First-principles data

HSE gives NiSr$_2$LiN$_2$ (Pmmm, orthorhombic) a computed energy band gap of 0.0 eV. r²SCAN predicts that RhCa$_2$LiN$_2$ (Pmmm, orthorhombic) has a mean atomic volume of 16 Å^3/atom. r²SCAN gives TlCa2AsTe4 (Cm) a mass density of 5.55 g/cm3, a signed distance to the hull of all other phases (positive above) of 30 meV/atom and a crystal binding energy relative to isolated atoms of 3.28 eV/atom. r²SCAN gives AlRe (P4/nmm, tetragonal) a localised surface plasmon Q factor (−ε$_1$/ε$_2$) for 633 nm light of 0.00, an optical reflectance for 633 nm light of 47 %, a luminous transmittance in daylight (10 nm film) of 22 %, a ΔR between polarizations at 633 nm of 6 points, a second-largest principal plasma energy ħω_p as a fraction of the largest of 1 and a ⟨ε$_2$^inter⟩ (λ = 800–2500 nm) of 13.0. r²SCAN predicts that CdBaAs$_2$O$_7$ (P$\bar{1}$, triclinic) has a net magnetization of 0.0 Bohr magnetons per atom. r²SCAN gives ZrIn3 (I4/mmm) an rms group velocity of electrons at the Fermi energy of 7.19 10⁵ m/s and a ratio of the second-smallest to the smallest plasma frequency of 1.5. a learned potential, on a structure that the potential relaxed and DFT didn't gives Y2Ti4O11 (C2) a MLIP-relaxed volume (no DFT relaxation) of 11.22 Å^3/atom, a MLIP formation energy (MLIP-relaxed structure, no DFT relaxation) of -3.447 eV/atom and a MLIP energy above competing phases (MLIP-relaxed structure, no DFT relaxation) of 89 meV/atom. r²SCAN predicts that RaBaSn2O6 (Fm-3m) has a DOS effective mass of electrons m$_{de}$ of 0.18 m0, an electron effective mass in the lightest direction of 0.18 m0, a largest principal value of the conduction-band effective mass tensor of 0.18 m0, a splitting between the lowest and next conduction bands at the conduction band minimum of 4.46 eV, a DOS effective mass m$_d$* for holes of 7.52 m0 and a m$_h$* along the lightest direction of 2.03 m0.